First-principles data

RuCuSn (P4/nmm) | MS-B86bl | electronic DOS in a window of about ±0.2 eV centered on the Fermi energy 0.742 states/eV per atom